Simulation summary

* NiBi2F8, bismuth-site tin (Sn_Bi) in a sheet, 1 in 6: HISS (remark: not the ground state; doubtful) electron affinity 4.94 eV
* Nb2Co2In (P4/mbm, no. 127), (100)-oriented surface, 7.0 Å film: LDA (remark: doubtful: it includes the strain energy of another functional's geometry) surface energy 2.43 J/m²
* Fr2Se3 (Cmc2_1, no. 36): r2SCAN hole mass (harmonic mean over directions) 2.620 m_e
* B20 NiSi (P2_13, no. 198), silicon-site vanadium, 1 in 16: PBEsol density of states within about 0.4 eV of the Fermi level 0.470 states/eV per atom
* PuTe2 (P4/nmm): r2SCAN density of states within about 0.2 eV of the Fermi level 0.842 states/eV per atom, spin polarisation near the Fermi level 84.28 %, largest spin moment on one atom 5.152 μB
* In2CdGeSe4 (I-42m, no. 121): PBEsol highest zone-centre vibration of the computed cell 260.0 cm⁻¹
* SrFe2ZrO6 (Pmn21): rigid-ion Morse (force field) (remark: not the ground state) lowest optical phonon at the zone centre (negative if imaginary) 86.21 cm⁻¹
* Sr2ZnNBi (P2_1/m, no. 11), (010)-oriented surface, 4.2 Å film: vdW-DF-cx ionization energy 1.87 eV
* Ni3Cu (C2/m, no. 12), (010)-oriented surface, 4.9 Å film: MEAM (force field) surface energy 1.82 J/m²
* Ba2PtCuZn6 (R-3m, no. 166), (11-20)-oriented surface, 9.9 Å film: PBEsol density of states within about 0.2 eV of the Fermi level 0.493 states/eV per atom
* PdZn5 (P-62m): PET-OMAD-S (machine-learned potential) formation energy -0.27 eV per atom
* CoNi5In2 (I4/mmm, no. 139): HSE06 (remark: doubtful: it includes the strain energy of another functional's geometry) formation energy -0.07 eV per atom